DFT results

According to r2SCAN+rVV10, PbGe₂Te₃ [Cmc2₁] has a density ρ of 6.66 g cm⁻³ and a cohesive energy of 3.26 eV atom⁻¹.

At the r²SCAN level, PbLa10S16 [P-4] shows a density ρ of 5.18 g cm⁻³, an energy above the convex hull of competing phases of 15 meV atom⁻¹ and a cohesive energy of 5.68 eV atom⁻¹.

According to r²SCAN, NaCaBr₃Cl₂ [Pnma] has a density ρ of 2.82 g cm⁻³, an energy above the convex hull of competing phases of 53 meV atom⁻¹ and a cohesive energy of 3.03 eV atom⁻¹.

At the r2SCAN+rVV10 level, Sr₂Ir [Fm3̄m] shows a density ρ of 6.63 g cm⁻³, a cohesive energy of 3.90 eV atom⁻¹ and a density of states at the Fermi energy of 1.012 per eV per atom.

According to r²SCAN, Li5MgB5 [P-6m2] has a density ρ of 1.68 g cm⁻³, a cohesive energy of 3.81 eV atom⁻¹ and a density of states at the Fermi energy of 0.149 per eV per atom.

At the r2SCAN+rVV10 level, ScIn₂S₄ [P1] shows a density ρ of 4.17 g cm⁻³, an energy above the convex hull of competing phases of 40 meV atom⁻¹ and a cohesive energy of 4.34 eV atom⁻¹.

At the r2SCAN+rVV10 level, Tl5SrTiNbSe8 [P21212] shows a density ρ of 6.59 g cm⁻³, an energy above the convex hull of competing phases of 26 meV atom⁻¹ and a cohesive energy of 3.88 eV atom⁻¹.

At the r²SCAN level, Co₄Al₂O₉ [P3̄c1] shows a density ρ of 5.68 g cm⁻³, an energy above the convex hull of competing phases of 20 meV atom⁻¹ and a cohesive energy of 5.41 eV atom⁻¹.

At the r²SCAN level, Hf14Zr2C9 [R-3m] shows a density ρ of 11.65 g cm⁻³, an energy above the convex hull of competing phases of 35 meV atom⁻¹, a cohesive energy of 7.61 eV atom⁻¹ and a density of states at the Fermi energy of 0.45 per eV per atom.

At the GGA-PBEsol level, Y5Sn2Te5 [I4/mmm] shows a density ρ of 6.45 g cm⁻³, an energy above the convex hull of competing phases of 22 meV atom⁻¹ and a density of states at the Fermi energy of 0.35 per eV per atom.

According to r2SCAN+rVV10, In5As3Se3 [Pmm2] has a density ρ of 5.39 g cm⁻³, an energy above the convex hull of competing phases of 15 meV atom⁻¹ and a cohesive energy of 3.26 eV atom⁻¹.

At the r²SCAN level, Ta₃S₄ [P6̄m2] (without spin polarization) shows a density ρ of 9.35 g cm⁻³, a cohesive energy of 6.01 eV atom⁻¹ and a density of states at the Fermi energy of 0.18 per eV per atom.

According to r2SCAN+U, Li₂TiO₃ (lithium metatitanate) [Immm] has a density ρ of 3.54 g cm⁻³ and an energy above the convex hull of competing phases of 18 meV atom⁻¹. Experiment gives Li2TiO3 (C2/c) a density of 3.43 g/cm³.

At the r2SCAN+rVV10 level, PbSiAsO₆ [P312] shows a density ρ of 6.78 g cm⁻³, an energy above the convex hull of competing phases of 78 meV atom⁻¹, a cohesive energy of 4.97 eV atom⁻¹ and a density of states at the Fermi energy of 0.21 per eV per atom.

At the r²SCAN level, Li₁₈ZnNi₃Mn₄(CO₃)₈F₁₈ [P3] shows a density ρ of 3.47 g cm⁻³, an energy above the convex hull of competing phases of 36 meV atom⁻¹ and a cohesive energy of 4.96 eV atom⁻¹.

At the r²SCAN level, TbMoN3 [I41] shows a density ρ of 7.30 g cm⁻³ and an energy above the convex hull of competing phases of 36 meV atom⁻¹.